An O atom (bonded to 1 Ga and 2 Zn at 1.84 to 1.97 Å) in amorphous InGaZnO4 (defect-free, quenched sample 2) was studied in r2SCAN with semicore states (remark: such values missed their lab check; a learned potential made the glass), where its quadrupole coupling C_Q of ¹⁷O equals 5.93 MHz. a rearranged form of bare monoclinic HfO2(001), after adsorbing 2.8 HF per nm² (1.05 nm² cell) was studied in r2SCAN+rVV10 (remark: a rebuilt layer, which a real surface needn't reach), where its mean Bader charge (added H bonded to 1 O) equals 0.61 e and its mean H-O bond length (added H bonded to 1 O) equals 0.968 Å. A C atom (bonded to H and 2 C, and to Co of the surface; one of 2 alike) of intact adsorbed pyrrole on uncovered (0001) face of cobalt (coverage 1.19 per nm²) was studied in PBEsol ΔSCF on r2SCAN+rVV10 geometries (remark: not checked against measurements), where its core-level C 1s binding-energy shift (relative to C bonded to H and 2 C in gaseous pyrrole, after adding the adsorbate-free surface's work function) equals -0.35 eV. Within r2SCAN ΔSCF on r2SCAN+rVV10 geometries, a Hf atom (bonded to 4 Cl, and to 2 Si and 2 Ti of the surface) of intact adsorbed HfCl4 on clean C54-TiSi$_2$(001) (coverage 0.64 per nm²) (remark: its lab check passed, but had no case like this; the thin slab distorts; the surface is metastable, as it has a lower form; partly dissociated, with a bond stretched by over 18%; its calibration, in a metal, may not carry over; less sure for a transition metal in a compound) is found to have a core-level Hf 4f7/2 binding energy (from the Fermi level, calibrated to one measured line) of 15.24 eV.